Simulation summary

Within PBEsol+D3, a tetragonal MgAu$_{2}$Bi(110) slab (P4/mmm) (4.8 Å thick layer) is found to have a mean density of states in a window of roughly ±0.2 eV centred on E$_{F}$ of 0.478 states/eV per atom.
rhombohedral Hf$_{2}$WTiC$_{4}$ (R3m) was studied in r²SCAN, where its mean density of states in a window of roughly ±0.2 eV centred on E$_{F}$ equals 0.219 states/eV per atom.
a L10 PtHg(110) slab (12.6 Å thick layer) was studied in WC (remark: doubtful), where its mean density of states in a window of roughly ±0.2 eV centred on E$_{F}$ equals 0.367 states/eV per atom.
a trigonal Mg$_{3}$RhPt$_{2}$(10$\bar{1}$0) slab (P$\bar{3}$m1) (7.6 Å thick layer) was studied in r²SCAN, where its mean density of states in a window of roughly ±0.2 eV centred on E$_{F}$ equals 0.432 states/eV per atom.
Within PBEsol, an α-Sr$_{2}$VO$_{4}$(100) slab (7.6 Å thick layer) is found to have a mean density of states in a window of roughly ±0.2 eV centred on E$_{F}$ of 0.280 states/eV per atom, a spin polarization ratio near the Fermi energy of 70.09 % and a largest local magnetic moment (spin contribution) of 0.890 μ_B.
Within HSEsol, a (101)-oriented slab of RhSn$_{2}$ (~11 Å thick, outermost Sn replaced by Ge) is found to have a mean density of states in a window of roughly ±0.2 eV centred on E$_{F}$ of 0.406 states/eV per atom.
a monoclinic La$_{4}$Pd$_{2}$Ag$_{5}$(100) slab (P2/m) (14.8 Å thick layer) was studied in r²SCAN, where its mean density of states in a window of roughly ±0.2 eV centred on E$_{F}$ equals 0.775 states/eV per atom.
an orthorhombic Ti$_{6}$TaCo$_{5}$(001) slab (Immm) (6.3 Å thick layer) was studied in r²SCAN (remark: doubtful), where its mean density of states in a window of roughly ±0.2 eV centred on E$_{F}$ equals 0.905 states/eV per atom, its spin polarization ratio near the Fermi energy equals -22.07 % and its largest local magnetic moment (spin contribution) equals 1.363 μ_B.
Within HSE06, an orthorhombic Ni$_{3}$AsS(010) slab (Pmc2$_{1}$) (12.9 Å thick layer) is found to have a mean density of states in a window of roughly ±0.2 eV centred on E$_{F}$ of 0.529 states/eV per atom.
a monoclinic Sn$_{3}$AsTe$_{2}$(001) slab (C2/m) (6.6 Å thick layer) was studied in r2SCAN+rVV10, where its mean density of states in a window of roughly ±0.2 eV centred on E$_{F}$ equals 0.370 states/eV per atom.
a rhombohedral ScPt$_{2}$Zn$_{2}$Ga$_{2}$(0001) slab (R$\bar{3}$m) (6.9 Å thick layer) was studied in r²SCAN, where its mean density of states in a window of roughly ±0.2 eV centred on E$_{F}$ equals 0.490 states/eV per atom.
tetragonal Co$_{2}$NiGa$_{3}$ (P4/mmm) was studied in PBEsol, where its mean density of states in a window of roughly ±0.2 eV centred on E$_{F}$ equals 0.523 states/eV per atom, its G$_{H}$ equals 66.01 GPa, its Young's modulus (Voigt–Reuss–Hill average) equals 177.6 GPa, its C11 equals 261.3 GPa, its C12 equals 142.1 GPa and its C13 equals 178.4 GPa.
Within HSE06, the (0001) surface of Mg4Zn3 (P63/m) (11.5 Å film) is found to have a mean density of states in a window of roughly ±0.2 eV centred on E$_{F}$ of 0.353 states/eV per atom.
Within SG4, a tetragonal Zr$_{4}$CoPd(101) slab (P4/mcc) (4.1 Å thick layer) is found to have a mean density of states in a window of roughly ±0.2 eV centred on E$_{F}$ of 1.266 states/eV per atom.
Within HSE06+D3(BJ), a two-dimensional crystal of monoclinic TiSnSe$_{4}$ (C2/m) (4 ML) is found to have a mean density of states in a window of roughly ±0.2 eV centred on E$_{F}$ of 0.213 states/eV per atom.
Within HSE06+D3(BJ), a two-dimensional crystal of rhombohedral Hf$_{2}$TaSe$_{6}$ (R$\bar{3}$) (number of layers: 1) (remark: doubtful) is found to have a mean density of states in a window of roughly ±0.2 eV centred on E$_{F}$ of 0.359 states/eV per atom.
Within PBEsol, a hexagonal La$_{2}$Cu$_{3}$Al(10$\bar{1}$0) slab (P6$_{3}$/mmc) (9.6 Å thick layer) is found to have a mean density of states in a window of roughly ±0.2 eV centred on E$_{F}$ of 0.738 states/eV per atom.
Within HSE12, the (0001) surface of ScAl2Si2 (P-3m1) (18.5 Å film) is found to have a mean density of states in a window of roughly ±0.2 eV centred on E$_{F}$ of 0.336 states/eV per atom.
Within PBEsol, monoclinic Pt$_{5}$Ni$_{4}$ (C2/m) is found to have a mean density of states in a window of roughly ±0.2 eV centred on E$_{F}$ of 1.599 states/eV per atom, a spin polarization ratio near the Fermi energy of -41.15 %, a G$_{H}$ of 90.03 GPa, a Young's modulus (Voigt–Reuss–Hill average) of 241.4 GPa, a largest local magnetic moment (spin contribution) of 0.706 μ_B and a Poisson's ratio from the Hill-averaged bulk and shear moduli of 0.341.
tetragonal Nb$_{3}$Ru$_{4}$Al (P4/mmm) was studied in r²SCAN, where its mean density of states in a window of roughly ±0.2 eV centred on E$_{F}$ equals 0.663 states/eV per atom.
a tetragonal RuCuAl$_{4}$(100) slab (P4/nbm) (11.9 Å thick layer) was studied in rev-vdW-DF2 (remark: doubtful), where its mean density of states in a window of roughly ±0.2 eV centred on E$_{F}$ equals 0.412 states/eV per atom.
a tetragonal CaMg$_{4}$Pd$_{2}$(001) slab (P4$_{2}$/mnm) (11.0 Å thick layer) was studied in LDA, where its mean density of states in a window of roughly ±0.2 eV centred on E$_{F}$ equals 0.502 states/eV per atom.
The (110) surface of FePdAl2 (P4/mmm) (4.1 Å film) was studied in AM05, where its mean density of states in a window of roughly ±0.2 eV centred on E$_{F}$ equals 0.647 states/eV per atom, its spin polarization ratio near the Fermi energy equals -4.52 % and its largest local magnetic moment (spin contribution) equals 2.391 μ_B.
an orthorhombic Ni$_{5}$In(100) slab (Cmmm) (5.5 Å thick layer) was studied in LDA, where its mean density of states in a window of roughly ±0.2 eV centred on E$_{F}$ equals 1.688 states/eV per atom, its spin polarization ratio near the Fermi energy equals -56.73 % and its largest local magnetic moment (spin contribution) equals 0.509 μ_B.